{"formula": "clean Si(001)-(2×1)", "case": "reaction C2H2(g) → C2H2* (addition to dangling bonds; one C atom bonds to each site) at neighbouring atoms of two dimers in one row (bare Ge and bare Ge), surface cell area 2.36 nm²", "xc": "transition-state theory on rev-vdW-DF2//r2SCAN+rVV10", "remark": "r2SCAN+rVV10 missed its lab check on barriers; a state with two lone dangling bonds may have a lower, spin-polarized form", "log10 of the rate constant in s⁻¹ from the adsorbed state at 800 °C": 11.1, "log10 of the rate constant in s⁻¹ from the adsorbed state at 1000 °C": 11.2}